α-cristobalite SiO2(101) with 4.9 single silanols per nm², surface O atom (bonded to Si, and to Hf of the adsorbate; 0.3 Å below the adsorbate-free surface's top heavy atom) beside the adsorbed product of the step O-Hf(NEt2)3* + H2O → O-Hf(NEt2)2(OH)* + HNEt2 (earlier: Hf(NEt2)4 binds at O-H and loses NEt2 as HNEt2), coverage 0.61 per nm² | r2SCAN+rVV10 (remark: the product may have lower forms) | bonded O–Si distance: 1.59 Å | oxygen–hafnium bond distance to the adsorbate: 1.98 Å